compound; case; method; remark; result
cyclo[CH(O)CH2CH2CHCHCH]_ads → cyclo[CH(O)CH2CHCHCHCH]_ads + H_ads at the rhodium (111) surface; -; RPBE//rev-vdW-DF2; -; ETS − EIS, with the adsorbed reactant as initial state 0.67 eV
reaction MoCl* → Mo* + Cl* on Si-terminated tetragonal MoSi2(112) precovered with 7.3 Si per nm²; supercell area of 1.24 nm²; rev-vdW-DF2; "this method missed its lab check on clean surfaces' barriers; the surface itself rearranges; the layer rearranges into a higher form than its reference, and a lower one may exist; the saddle has no imaginary mode on a rigid slab; the search may have missed a lower arrangement of the layer"; ETS − EIS, with the adsorbed reactant as initial state 0.29 eV
splitting of Al(C2H5)Br* into AlBr* + C2H5* on the mixed aluminum/scandium-terminated Al3Sc(111) surface; -; rev-vdW-DF2; this method missed its lab check; ETS − EIS, with the adsorbed reactant as initial state 1.09 eV
the reaction CCHCHC* → CCHCC* + H* on Mo(110); -; r²SCAN+rVV10//rev-vdW-DF2; the same calculation in rev-vdW-DF2 missed its lab check; ETS − EIS, with the adsorbed reactant as initial state 1.00 eV
Ru(CH2CHCH2)(CH2CHCH)(a) → Ru(CH2CHCH2)(a) + CH2CHCH(a) on the ruthenium (0001) surface; -; rev-vdW-DF2; this method missed its lab check; ETS − EIS, with the adsorbed reactant as initial state 0.51 eV
CH3C(CH)O(a) → CH3CO(a) + CH(a) on the tungsten (110) surface; -; r²SCAN+rVV10//rev-vdW-DF2; the same calculation in rev-vdW-DF2 missed its lab check; ETS − EIS, with the adsorbed reactant as initial state 0.51 eV
reaction Ru(dmbd)(CO)2* → Ru(CO)2* + dmbd* on Ru/Si-terminated CsCl-type RuSi(110); dmbd: 2,3-dimethylbutadiene; r²SCAN+rVV10//rev-vdW-DF2; "the same calculation in rev-vdW-DF2 missed its lab check; the saddle has no imaginary mode on a rigid slab"; ETS − EIS, with the adsorbed reactant as initial state 1.15 eV
the reaction CCHCHCC* → CCHCHC* + C* on Ir(211); -; rev-vdW-DF2; "this method missed its lab check; the barrier may be too low, as DFT didn't follow the whole path"; ETS − EIS, with the adsorbed reactant as initial state 1.28 eV
dissociation of adsorbed SiO into adsorbed O and Si on Si-terminated tetragonal WSi2(112); -; r²SCAN+rVV10//rev-vdW-DF2; the same calculation in rev-vdW-DF2 missed its lab check; "ETS − EIS, with the adsorbed reactant as initial state 0.34 eV; ETS − E(gas-phase reactant) -2.47 eV"
Al(CH3)I dissociation into AlI and CH3 on the Al-terminated (110) surface of γ-TiAl; -; optB88-vdW//rev-vdW-DF2; the same calculation in rev-vdW-DF2 missed its lab check; ETS − EIS, with the adsorbed reactant as initial state 0.40 eV
CHCHCH2O(a) → CCHCH2O(a) + H(a) on the Co(0001) facet; -; r²SCAN+rVV10//rev-vdW-DF2; the same calculation in rev-vdW-DF2 missed its lab check; ETS − EIS, with the adsorbed reactant as initial state 0.24 eV
dissociation of adsorbed AlH(CH3)2F into Al(CH3)2F* and H* on Al-terminated RuAl(100); -; optB88-vdW//rev-vdW-DF2; "the same calculation in rev-vdW-DF2 missed its lab check; only an estimate, as no saddle converged"; ETS − EIS, with the adsorbed reactant as initial state 0.68 eV
the reaction CHCCHCC* → CCCHCC* + H* on Al/Co-terminated CoAl(110); -; rev-vdW-DF2; this method missed its lab check; ETS − EIS, with the adsorbed reactant as initial state 1.04 eV